First-principles data

We ran r2SCAN meta-GGA on Nb2FeSi2 (niobium iron silicide) (#12) and found that its heat of formation is -0.56 eV atom⁻¹.
We ran r2SCAN meta-GGA on Co2Ni2Be3P (P-4m2) and found that its heat of formation is -0.39 eV atom⁻¹.
When LaPt2 (P6/mmm) is calculated with r2SCAN meta-GGA, the heat of formation is -1.09 eV atom⁻¹.
When the U-Hf-Ga compound U2Hf3Ga3 (#193) is calculated with r2SCAN meta-GGA, the heat of formation is -0.28 eV atom⁻¹.